{"formula": "monoclinic SbS2F6", "sg": "No. 14", "xc": "r²SCAN+rVV10", "E_f [eV per atom]": -1.92}
{"formula": "Cu2C3S3", "sg": "P-1", "xc": "DFT-r2SCAN", "shear modulus μ [GPa]": 25, "Young's modulus [GPa]": 65}
{"formula": "triclinic AlHfO2(BO3)", "sg": "No. 2", "xc": "DFT-r2SCAN", "D_calc [g/cm^3]": 6.36, "decomposition energy ΔEd (compound minus competing phases) [meV/atom]": 61, "cohesion energy [eV per atom]": 7.01}
{"formula": "orthorhombic NO2(102) surface", "sg": "No. 62", "xc": "r²SCAN+rVV10", "remark": "perhaps lowered by a distortion", "surface energy σ [J/m2]": 0.17}